crystal, symmetry, system, functional, remark, result, measured
α-quartz SiO2, P3221, C replacing Si neighboring C replacing Si, HSE06, the host may rearrange around C_Si–C_Si(-2); some electrons of C_Si–C_Si(-2) may be the host's own; some electrons of C_Si(-2) may be the host's own; the host may rearrange around C_Si(-2), "binding energy (Fermi energy at the conduction band edge, energy cost of separating the pair) 1.30 eV", -
Al5Ga4, Cmmm, "(110) slab, top layer GaAl2, then Ga", r²SCAN, -, direction-averaged surface stress (tensile positive) 1.4 N/m, -
cuprite Cu2O, -, N replacing O neighboring N replacing O, HSE06, -, "binding energy ((N(O)–N(O))⁺ from N(O)⁰ + N(O)⁺, energy cost of separating the pair) 0.19 eV; binding energy ((N(O)–N(O))⁰ from N(O)⁰ + N(O)⁰, energy cost of separating the pair) 0.14 eV; binding energy ((N(O)–N(O))⁻ from N(O)⁻ + N(O)⁰, energy cost of separating the pair) 0.24 eV; binding energy ((N(O)–N(O))²⁻ from N(O)⁻ + N(O)⁻, energy cost of separating the pair) -0.39 eV", -
BiS2, C2/m, excess electron self-trapped as a small polaron, r²SCAN+rVV10, no self-trapped carrier was found, self-trapping energy E_ST 0.00 eV, -
SbAsSe3, Pnma, "antisite As on the Sb sublattice, under the most favorable growth conditions for the defect", r²SCAN+rVV10 with HSE06 band edges, -, energy of formation for net charge 0 with the electron chemical potential at the VBM 0.06 eV; energy of formation for net charge -2 with the electron chemical potential at the VBM 2.80 eV, -
Fe2ZrSi2, I4/mmm, "(101) slab, top layer Si, then Fe", r²SCAN, -, electron work function 4.5 eV, -
baddeleyite TiO2, -, interstitial O, HSE06, -, (2+/+) level relative to the valence band maximum 1.02 eV; (2+/+) level's depth below the conduction band minimum 2.82 eV; (+/0) level relative to the valence band maximum 1.24 eV; (+/0) level's depth below the conduction band minimum 2.59 eV; (0/2-) level relative to the valence band maximum 2.33 eV; (0/2-) level's depth below the conduction band minimum 1.51 eV, -
BN, -, "Br migration by the interstitial mechanism, zinc-blende, charge +1", CCSD(T) embedded in RPA+, this method missed its lab check, three-dimensional diffusion barrier 5.66 eV, -
PtCoTe4, P2/m, "(101) slab, top layer Te, then Pt", r²SCAN+rVV10, -, electron work function 5.2 eV, -
beta-Si3N4, -, B replacing Si neighboring a vacant N site, HSE06, B_Si–v_N(-2) has rearranged away from the named sites, net spin moment at charge -2 0 μ_B, -
SiC, P63mc, "(10-11) slab, top layer Si, then C, SiC (out of Si3C3) and Si and, on the other side, top layer Si2C2 (out of Si3C3), then Si2C2", r²SCAN, -, average surface energy 3.59 J/m²; mean tensile surface stress averaged over in-plane directions -0.5 N/m, SiC (phase not stated): mean surface energy = 2.8 J/m² (ceramic)
L10 GaMn, P4/mmm, "(100) slab, top layer a half-occupied layer of Mn, then Ga", r²SCAN, -, "Mn surface-atom displacement along the outward normal, referenced to the slab center -0.13 angstrom", -
Rb2Mo3O12Se, P63, "(10-10) slab, top layer O (out of MoO4), then a half-occupied layer of Se, O, MoO3 (out of MoO4) and MoO2", r²SCAN, -, direction-averaged surface stress (tensile positive) 0.6 N/m, -
monoclinic Ga2O3, -, C replacing O neighboring Zn replacing Ga, HSE06, -, (3+/0) level relative to the valence band maximum 2.93 eV; (3+/0) level's depth below the conduction band minimum 1.25 eV; (0/-) level relative to the valence band maximum 3.05 eV; (0/-) level's depth below the conduction band minimum 1.13 eV; (-/2-) level relative to the valence band maximum 4.12 eV; (-/2-) level's depth below the conduction band minimum 0.06 eV, -
BaCaO4, P-1, "(001) slab, top layer CaO2, then O, from the bulk band edges", HSE06, -, ionization potential (IP) 4.5 eV, -
wolframite-type NbScO4, P2/c, "vacant O site, at (x, y, z) = (0.28, 0.39, 0.06), Wyckoff 4g", DD-RSH-CAM, further charges may be stable, (2+/+) level relative to the valence band maximum 4.29 eV; (2+/+) level's depth below the conduction band minimum 2.02 eV; (+/0) level relative to the valence band maximum 4.62 eV; (+/0) level's depth below the conduction band minimum 1.68 eV, -
MoW7Se16, P-6m2, "Fe replacing W, on the crystallographic 3k site with (x, y, z) = (0.83, 0.17, 0.5)", r²SCAN+rVV10 with HSE06 band edges, -, number of unpaired electrons in the +1 charge state 1; number of unpaired electrons in the 0 charge state 2; number of unpaired electrons in the -1 charge state 3; number of unpaired electrons in the -2 charge state 4, -
AlAu2Y3, P4/mmm, "(103) slab, top layer AlAu2Y3, then AlAu2Y3", r²SCAN, -, γ_surf 1.1 J/m², -
BaZr(BO3)2, R-3, "Er on Ba's site, in the growth that favours it most", r²SCAN with HSE06 band edges, -, formation energy (E_F = E_g/2) 1.20 eV, -
Pd3Ag2S, P4132, "(110) surface, ending in half a plane of Pd2S2 over Pd", r²SCAN, -, "Pd surface-atom displacement along the outward normal, referenced to the slab center -0.45 angstrom; S surface-atom displacement along the outward normal, referenced to the slab center -0.08 angstrom", -
NbSiAs, P4/nmm, isolated Ga impurity, r²SCAN, it replaces Si; with a chemical potential of -0.35 eV for the replaced atom, impurity solution energy relative to its pure element -0.04 eV, -
Ti6C3N2, C2/m, "(10-1) surface, ending in Ti over Ti4C3N2", r²SCAN, -, electron work function 3.5 eV, -
K2H7P3O9, P-1, "(001) slab, top layer KO2, then K, from the bulk band edges", HSE06, -, ionization potential (IP) 8.2 eV, -
PtRu5, P-62m, "(10-10) slab, top layer a half-occupied layer of RuPt, then 2 Ru", r²SCAN, -, "Ru surface-atom displacement along the outward normal, referenced to the slab center -0.19 angstrom; Pt surface-atom displacement along the outward normal, referenced to the slab center -0.10 angstrom", -